DFT results

Calculations on Na2InScSeS3 in Pm, monoclinic with r²SCAN yield a theoretical E_g^dir of 1.817 eV.
Calculations on ordered GaP0.2Sb0.8 in I-4, tetragonal with HSE yield a theoretical E_g^dir of 1.068 eV.
With HSE, we obtain for TlHHfF6 in P1, triclinic a theoretical E_g^dir of 6.916 eV.
Calculations on B7NP6 in I-4m2, tetragonal with DD-r2SCANH yield a theoretical E_g^dir of 1.351 eV.